Computed values

Task: estimate the LDA result for YScIn2N4 (space group R-3m) (-0.8% uniaxial strain along [0001]).
Answer: calculated min. direct gap 2.045 eV